{"formula": "AlB2-type ZrB₂", "sg": "No. 191", "case": "substitutional Sb impurity at the Zr site, Sb doping level: 6.25%", "xc": "r2SCAN meta-GGA", "a-axis length [Å]": 3.165, "cell parameter along the c axis [Å]": 3.592, "avg. dopant–NN distance (12 neighbors) [Å]": 2.615, "change in cell volume per atom [%]": 0.987}
{"formula": "ordered MnBr₀.₂₅Cl₀.₂₅I₂.₅", "sg": "No. 44", "xc": "PBEsol+DMFT", "maximum long-time d-shell magnetic moment in the paramagnetic phase [Bohr magnetons]": 4.426, "largest equal-time local magnetic moment of any d shell [Bohr magnetons]": 4.500}